DFT results

formula; space group; functional; result
monoclinic AlCa2F8; C2/m, no. 12; PET-MAD-S 1.6 (machine-learned potential); compression modulus 77 GPa
BaAg2HfSe4; I222; DFT-PBEsol; "polycrystalline transverse sound velocity 1.174 km/s; Debye temperature from elastic wave velocities 131.8 K"